Calculations on a substitutional H impurity at the N site in wurtzite AlN with r2SCAN with HSE06 band edges (remark: such peaks were too low in GaN) yield an Eem (radiative h⁺ capture, initial charge 0) of 1.45 eV.

With transition-state theory on rev-vdW-DF2//r2SCAN+rVV10, we obtain for trichloro(propyl)silane adsorbed on bare (0001) face of ruthenium (A = 1.01 nm², P = 10 Pa) (remark: this method missed its lab check on desorption) a log10 of the equilibrium fractional coverage of the molecular (non-dissociated) precursor state at 250 °C, ignoring its reactions of -6.1.